the first transition state in the aqueous cleavage of the Si-H bond of Si(SiH3)3-H (a cluster model of silicon) by H2F3⁻, 3 further explicit waters, etchant at 1 mol/L, associative path; at this point: Si-F forms and 3 H transfers
functional: B3LYP-D4/C-PCM
Si–H(leaving group) distance: 1.497 Å
magnitude of the imaginary frequency ν‡: 597 cm^-1
incipient Si–F bond length: 1.951 Å
angle of the bond being formed to the leaving-group bond: 85 °

third transition state in the aqueous cleavage of the Si-H bond of Si-H on the dimer of a nine-atom cage cut from Si(100) and capped with H (a cluster model of silicon) by OH⁻, 3 further explicit waters, etchant at 1 mol/L, associative path; at this point: H transfer
functional: B3LYP-D4/C-PCM
Si–H(leaving group) distance: 3.366 Å
magnitude of the imaginary frequency ν‡: 1071 cm^-1

aqueous Si(OSiH3)(SiH3)2-H, before any attack on the bond shown by the dash
functional: B3LYP-D4/C-PCM
Si–H(leaving group) distance: 1.487 Å

gas-phase oxidative addition Ir(EtCp) + SiH2Cl2 → IrH(SiHCl2)(EtCp)
functional: ωB97X-D3(BJ)
Si–H distance in the product (broken bond): 2.45 Å
MBO(Si···H) for the cleaved bond in the product: 0.10
newly formed Ir–Si bond distance in the product: 2.22 Å
Mayer bond order of the new Ir-Si bond in the product: 1.09
newly formed Ir–H bond distance in the product: 1.60 Å
Mayer bond order of the new Ir-H bond in the product: 0.84

second transition state in the aqueous cleavage of the Si-H bond of SiH2F-H by OH⁻, 3 further explicit waters, etchant at 1 mol/L, associative path; at this point: Si-H breaks and 2 H transfers
functional: B3LYP-D4/C-PCM
Si–H(leaving group) distance: 1.960 Å
magnitude of the imaginary frequency ν‡: 920 cm^-1

second intermediate in the aqueous cleavage of the Si-H bond of Si(OSiH3)3-H (a cluster model of silicon's native oxide) by H2F3⁻, 3 further explicit waters, etchant at 1 mol/L, associative path; at this point: adduct
functional: B3LYP-D4/C-PCM
Si–H(leaving group) distance: 1.507 Å

third transition state in the aqueous cleavage of the Si-H bond of Si(OSiH3)(SiH3)(OH)-H (a cluster model of silicon with oxygen) by OH⁻, 3 further explicit waters, etchant at 1 mol/L, associative path; at this point: H transfer
functional: B3LYP-D4/C-PCM
Si–H(leaving group) distance: 3.394 Å
magnitude of the imaginary frequency ν‡: 1031 cm^-1

the third intermediate in the aqueous oxidation of the Si-H bond of Si(OH)F2-H by peracetic acid, 3 further explicit waters, etchant at 1 mol/L, multistep oxidation; at this point: adduct
functional: B3LYP-D4/C-PCM
Si–H(leaving group) distance: 1.482 Å

gaseous SiH3SiH, name: silylsilylene
functional: ωB97X-D3(BJ)
distance from the silicon centre to a ligand hydrogen atom: 1.520 Å
silicon–silicon distance: 2.366 Å
H-Si-Si angle (at the central atom): 88 degrees

gaseous SiH2ClI⁺, doublet, cation of: chloroiodosilane
functional: ωB97X-D3(BJ)
distance from the silicon centre to a ligand hydrogen atom: 1.464 Å
r(Si-Cl): 2.015 Å
r(Si-I): 2.537 Å
Cl–Si–H angle: 115 °
Cl–Si–I angle: 91 °
angle subtended at Si by two H atoms: 119 °

insertion reaction SiH₂I₂ + SiCl₂ → SiHCl₂SiHI₂ in the gas phase
functional: ωB97X-D3(BJ)
Si–H distance in the product (broken bond): 3.18 Å
MBO(Si···H) for the cleaved bond in the product: 0.00
Si-Si distance (new bond in the product): 2.31 Å
Si-Si Mayer bond order (new bond in the product): 0.91
newly formed Si–H bond distance in the product: 1.48 Å
Mayer bond order of the new Si-H bond in the product: 0.94

gaseous SiH2(CF3)⁻, singlet, anion of: dihydrido(trifluoromethyl)silicon
functional: ωB97X-D3(BJ)
distance from the silicon centre to a ligand hydrogen atom: 1.531 Å
r(Si-C): 1.983 Å
C–Si–H angle: 92 °
angle subtended at Si by two H atoms: 95 °

second transition state in the aqueous cleavage of the Si-H bond of Si(SiH3)3-H (a cluster model of silicon) by water (helped by NH3), 3 further explicit waters, etchant at 1 mol/L, associative path; at this point: Si-H breaks and 2 H transfers
functional: B3LYP-D4/C-PCM
Si–H(leaving group) distance: 2.106 Å
magnitude of the imaginary frequency ν‡: 663 cm^-1

exit-channel complex of the gas-phase AlH(CH₃)₂ + SiH₂Cl₂ → Al(CH₃)₂Cl + SiH₃Cl ligand exchange, singlet state
functional: ωB97X-D3(BJ)
distance between the Si and H atoms that become bonded in the reaction: 1.47 Å
MBO of the Si–H bond that forms in the reaction: 0.95

the second transition state in the aqueous cleavage of the Si-H bond of Si(OH)F2-H by water, 3 further explicit waters, in pure water, associative path; at this point: Si-H breaks and 3 H transfers
functional: B3LYP-D4/C-PCM
Si–H(leaving group) distance: 1.695 Å
magnitude of the imaginary frequency ν‡: 704 cm^-1

second intermediate in the aqueous cleavage of the Si-H bond of SiH2F-H by water, 3 further explicit waters, in pure water, associative path; at this point: adduct
functional: B3LYP-D4/C-PCM
Si–H(leaving group) distance: 1.491 Å
Si–O distance to the incoming group: 1.871 Å
entering group–reaction centre–leaving group bond angle: 91 °